NaSrCO3F (space group P-6m2); PBEsol+D3; computed minimum direct band gap: 3.553 eV
CsKAuCl (space group R3m); DD-r²SCANH; computed electronic band gap: 4.5 eV